First-principles data

Zr2AuAg in I4/mmm
functional: PET-MAD-S 1.6 (machine-learned potential)
elastic tensor component C44: 69.73 GPa
Poisson's ratio from the Hill-averaged bulk and shear moduli: 0.366
longitudinal sound speed in the polycrystalline material: 3.776 km/s
polycrystalline transverse sound velocity: 1.737 km/s
θ_D from the mean sound velocity: 216.1 K